Compound & Symmetry & System & Functional & Remark & Result \\
\hline
tetragonal GdInAl$_3$ & No. 107 & - & PBEsol+SOC & not the ground state & average DOS within approximately ±0.2 eV of the Fermi level 0.735 states/eV per atom; largest on-site spin moment 6.692 μB; largest single-atom μ$_{orb}$ (magnitude) 0.171 μB \\
cubic Sr$_4$Zn & No. 221 & lattice parameters set to Sr$_4$Ag values & PET-OMat-S (machine-learned potential) & - & lowest Γ-point phonon frequency excluding acoustic modes (imaginary reported as negative) 32.06 cm^-1 \\